Calculated properties

- BiCuSeO (space group P4/nmm, No. 129), (100) face, 4.0-Å-thick slab: HSEsol conduction band minimum below the vacuum level 3.4 eV